Compound; Case; Functional; Remark; Result
amorphous SiO₂ terminated with free OH groups at 1.4 per nm²; etch step (*O)3Si(OH) + HF(g) + H2O(g) → (*O)2SiF(OH) + *OH + H2O(g) (HF breaking the Si-O back bond, with H2O as the proton's relay), surface Si with pre-reaction bonds to O of 1.62, 1.64, 1.64 and 1.66 Å, of which the 1.66 Å one breaks, lateral cell area 1.45 nm²; HSE06-D3(BJ)//r2SCAN+rVV10 with a ωB97M-V cluster correction; "not checked against measurements; one patch of a glass that a learned potential made; one site of one small amorphous model; the surface is metastable, as it has a lower form"; "energy of co-adsorption of both molecules prior to reaction (exothermic negative) -1.10 eV; ΔE_rxn with reactants and products at infinite separation -2.16 eV; energy change on forming the adsorbed products from the separated reactants -2.76 eV; energy required to desorb the volatile reaction product 0.60 eV"
β-Si3N4(0001) with 6.0 NH2 and 6.0 NH per nm²; "etch step (*N)2(*NH)SiF + HF(g) + H2O(g) → (*N)2SiF2···*NH2 + H2O(g) (HF adding across the Si-N back bond (to *NH), with H2O as the proton's relay; biaxially strained by -2%), 1.44 nm² cell"; HSE06-D3(BJ)//r2SCAN+rVV10; not checked against measurements; energy of co-adsorption of both molecules prior to reaction (exothermic negative) -1.29 eV
Ge(100)-(2×1), with one SH and one H on each dimer, and every SH on the same side of the row; etch step (*Ge)2(*GeH)Ge(SH) + HF(g) + H2O(g) → (*Ge)2(*GeH)GeF + H2O(g) + H2S(g) (HF replacing SH, with H2O as the proton's relay), at a site where one Ge atom starts bonded to S at 2.26, Ge at 2.45, Ge at 2.46, Ge at 2.50 Å, 1.28 nm² cell; r2SCAN+rVV10; not checked against measurements; "E_ads of both molecules together before reaction (negative if bound) -1.16 eV; ΔE (separated reactants → separated products) 0.19 eV; reaction energy from the separated reactants to the separated products, at the best site found 0.12 eV; energy of the adsorbed product state with respect to the separated reactants -0.15 eV; desorption energy of the two gaseous products together 0.35 eV"